First-principles data

Q: What does DFT-r2SCAN give for the point defect V_N× in trigonal C2N4Zr9 [P-3c1]?
A: The ΔM_tot per vacancy is 0.00 μ_B.

Task: estimate the r2SCAN+rVV10 result for the point defect V_Ag× in hexagonal AgP2Rb5 [P63/mmc].
Answer: ΔM_tot per vacancy 0.98 μ_B

Q: What does DFT-r2SCAN give for a neutral O vacancy in Ba2DySbO6 [Fm-3m] (remark: 4f moments left out)?
A: The ΔM_tot per vacancy is 0.00 μ_B.

Q: What does DFT-r2SCAN give for the point defect V_O× in rhombohedral Ir3O14Tl5 [R-3m]?
A: The ΔM_tot per vacancy is 0.00 μ_B.

Task: estimate the DFT-r2SCAN result for the point defect V_S× in rhombohedral S8ThW6 [R-3].
Answer: ΔM_tot per vacancy 0.00 μ_B

Q: What does DFT-r2SCAN give for the point defect V_O× in tetragonal AsBaLaMgO6 [P42/mmc]?
A: The ΔM_tot per vacancy is 0.00 μ_B.

Q: What does DFT-r2SCAN give for a neutral Ca vacancy in Sr2CaPtSbTe2 [P63/mmc]?
A: The ΔM_tot per vacancy is 0.00 μ_B.

Q: What does DFT-r2SCAN give for the point defect V_Cu× in hexagonal Au3CuTh2 [P6/mmm]?
A: The ΔM_tot per vacancy is 0.00 μ_B.

Q: What does r2SCAN+rVV10 give for a neutral N vacancy in Sc6HfZr2N6 [P-31m]?
A: The ΔM_tot per vacancy is 1.27 μ_B.

Q: What does DFT-r2SCAN give for the point defect V_Se× in monoclinic AlAs2Ca2LiSe [P2/m]?
A: The ΔM_tot per vacancy is 0.00 μ_B.

Q: What does DFT-r2SCAN give for the point defect V_O× in orthorhombic O7Ru2Sr3 [Ccce]?
A: The ΔM_tot per vacancy is 0.00 μ_B.

Q: What does DFT-r2SCAN give for the point defect V_O× in orthorhombic AlAsO4 [Cmmm]?
A: The ΔM_tot per vacancy is 0.00 μ_B.

Q: What does r2SCAN+U give for the point defect Vac_O× in orthorhombic LiO3V [Pca21]?
A: The ΔM_tot per vacancy is 2 μ_B.

Task: estimate the DFT-r2SCAN result for the point defect V_Al× in triclinic AgAl13Na2Te20 [P1] (remark: unsure).
Answer: ΔM_tot per vacancy 0.00 μ_B

Q: What does DFT-HSE06 give for the point defect V_O× in monoclinic AlAsBeCs2O8Ti [Pc]?
A: The ΔM_tot per vacancy is 0.00 μ_B.

Task: estimate the DFT-r2SCAN result for a neutral O vacancy in Sc7HfW11SbO48 [P1].
Answer: ΔM_tot per vacancy 0.00 μ_B